ScB12 (Fm-3m), (001) surface, 3.7 Å film by PBEsol -> surface formation energy 3.9 J/m²
Na2Au3 (#71) by PBE -> density of states within about 0.2 eV of the Fermi energy 0.234 states/eV per atom, polycrystalline shear modulus in the Voigt-Reuss-Hill approximation 13.82 GPa, Hill Young's modulus E_H 37.42 GPa